Simulation summary

1. cubic BAs (space group F-43m), Ag on B's site: HSE06 closest silver–arsenic distance, charge state +1 2.35 Å, off-center distance of the Ag dopant, charge state +1 0.09 Å, closest silver–arsenic distance, charge state 0 2.33 Å, off-center distance of the Ag dopant, charge state 0 0.07 Å, closest silver–arsenic distance, charge state -1 2.32 Å, off-center distance of the Ag dopant, charge state -1 0.08 Å